Computed values

Sc6Co5 (Immm) by r²SCAN -> B_0 88 GPa
FeNb4Si (No. 124) by r²SCAN -> B_0 187 GPa
BeMnTi2 (No. 225) by r²SCAN -> B_0 163 GPa
Al3Zn8Ca3 (No. 71) by r²SCAN -> B_0 65 GPa
NbCrCa2O6 (No. 14) by r²SCAN+U -> B_0 182 GPa
β-V2N (P-31m) by r²SCAN -> B_0 287 GPa
Sn2Zr (No. 70) by r²SCAN -> B_0 95 GPa
ordered Cd0.2Zn0.8Se0.8S0.2 (No. 160) by r²SCAN+rVV10 -> B_0 67 GPa